- bare CoSi2(111), ending in a Si-Co-Si trilayer, surface Co atom (bonded to 7 Si, and to S of the adsorbate; 0.3 Å below the adsorbate-free surface's top heavy atom) beside intact adsorbed H2S, coverage 0.91 per nm²: r2SCAN ΔSCF on r2SCAN+rVV10 geometries (remark: its lab check passed, but had no case like this; at best metastable, as a reacted form is lower) Co 2p3/2 binding energy shift relative to the substrate peak -0.15 eV, initial-state component of the Co 2p3/2 binding energy shift with respect to the substrate line 0.03 eV, final-state term of ΔEB(Co 2p3/2) relative to the substrate peak -0.18 eV
- bare Co(0001) slab, surface Co atom (bonded to 9 Co, and to Mg of the adsorbate; level with the adsorbate-free surface's top heavy atom; one of 3 alike) beside reacted MgCp2 (split into C5H5Mg (on Co) and C5H5 (on Co)), coverage 1.19 per nm²: PBEsol ΔSCF on r2SCAN+rVV10 geometries (remark: its lab check passed, but had no case like this; other products may be lower; about the mean of a spin-split line) Co 2p3/2 binding energy shift relative to the substrate peak -0.13 eV